When an O atom (bonded to 2 In and 1 Zn at 1.92 to 2.12 Å) in amorphous InGaZnO4 (defect-free, quenched sample 4) is calculated with DFT (r2SCAN) (remark: such values missed their lab check; a learned potential made the glass), the NQCC C_Q for ¹⁷O is 4.93 MHz and the ηQ is 0.53.